{"compound": "Mg2ZnTe3", "space_group": "Cmc21, orthorhombic", "system": "(010) slab", "method": "r²SCAN+rVV10", "surface energy per unit area [J/m2]": 0.4}